Zn on the Si site near the a-SiO<sub>2</sub>/a-InGaZnO<sub>4</sub> heterointerface (interface model 2), 5.7 Å from interface 2 in a-SiO<sub>2</sub>, coordinated by 4 O; HSE06 (remark: one site in one model; this method missed its lab check); isotropic O-17 hyperfine coupling of the atom with the most spin (charge state -1) -53.2 MHz
oxygen interstitial near the heterointerface of an amorphous ZrO<sub>2</sub> film on amorphous SiO<sub>2</sub>, depth of 0.8 Å in amorphous ZrO<sub>2</sub> from interface 1, 2 O neighbor(s) in charge state +2, 3 Zr neighbor(s) in charge state -2; HSE06 (remark: one site in one model; its depth differs with its charge; this method missed its lab check); isotropic O-17 hyperfine coupling of the atom with the most spin (charge state -1) -59.5 MHz
interstitial O near the orthorhombic Hf<sub>0.5</sub>Zr<sub>0.5</sub>O<sub>2</sub>(100)/amorphous SiO<sub>2</sub> interface, 0.4 Å into the orthorhombic Hf0.5Zr0.5O2 from interface 1, bonded to 1 Hf + 2 O at charge +2, bonded to 1 Hf + 1 Si + 1 Zr at charge -2; HSE06 (remark: one site in one model; its depth differs with its charge; this method missed its lab check); isotropic O-17 hyperfine coupling of the atom with the most spin (charge state +1) -48.9 MHz
oxygen interstitial near the heterointerface of an amorphous HfO<sub>2</sub> film on amorphous Al<sub>2</sub>O<sub>3</sub>, depth of 5.1 Å in amorphous Al<sub>2</sub>O<sub>3</sub> from interface 2, 2 O neighbor(s) in charge state +2, 3 Al neighbor(s) in charge state -2; HSE06 (remark: one site in one model; its depth differs with its charge; this method missed its lab check); isotropic O-17 hyperfine coupling of the atom with the most spin (charge state +1) -45.7 MHz